Simulation summary

Calculations on the reaction O-SiMe(OMe)2* + H2O → O-SiMe(OH)(OMe)* + MeOH (co-reactant's ligand exchange; following O-H* + SiMe(OMe)3 → O-SiMe(OMe)2* + MeOH; the grafted Si is bonded to one O of the surface) on amorphous SiO₂ surface bearing 4.1 OH groups per nm² (1.45 nm² simulation cell) with HSE06-D3(BJ)//r²SCAN+rVV10 (remark: not checked against measurements; one patch of a glass that a learned potential made) yield an adsorption energy prior to reaction, negative for binding of -0.50 eV, an overall reaction energy, from separated reactants to separated products of 0.20 eV, a reaction energy at the most stable site found, from separated reactants to separated products of -0.02 eV, a reaction energy to the adsorbed product state, referenced to the separated reactants, before desorption of -0.23 eV and a desorption energy E_des (gaseous product) of 0.44 eV. Calculations on the reaction PH3(g) → PH2* + H* (dissociative adsorption) at the two atoms of one dimer (bare Si and bare Si) on otherwise Br-passivated Si(001)-2×1 surface (2.36 nm² simulation cell) with HSE06-D3(BJ)//r²SCAN+rVV10 with a ωB97M-V cluster correction (remark: not checked against measurements) yield an adsorption energy prior to reaction, negative for binding of -1.49 eV and an energy of the product relative to the separated reactants of -2.54 eV. With HSE06-D3(BJ)//r²SCAN+rVV10, we obtain for the reaction BH3(g) → BH2* + H* (dissociative adsorption) at the two atoms of one dimer (bare Ge and bare Ge) on clean Si(001)-2×1, with its top two layers of Ge (2.36 nm² cell) (remark: not checked against measurements) an adsorption energy prior to reaction, negative for binding of -1.40 eV and an energy of the product relative to the separated reactants of -1.43 eV.